Calculated properties

Within rev-vdW-DF2, Al/Ru-terminated RuAl(110) with one outermost Al atom replaced by Nb is found to have a height of Nb relative to the top atomic plane of the clean surface of 0.04 Å, a Nb displacement from the ideal lattice site of 0.04 Å, a shortest Nb–Ru distance of 2.60 Å, a shortest Nb–Al distance of 3.02 Å, a Bader charge on Nb of 1.01 e and a maximum host-atom displacement Δr_max of 0.08 Å. Within rev-vdW-DF2, Nb in place of one Cu atom in the top plane of the Cu(110) surface is found to have a height of Nb relative to the top atomic plane of the clean surface of 0.18 Å, a Nb displacement from the ideal lattice site of 0.18 Å, a shortest Nb–Cu distance of 2.59 Å, a Bader charge on Nb of 0.81 e and a maximum host-atom displacement Δr_max of 0.05 Å.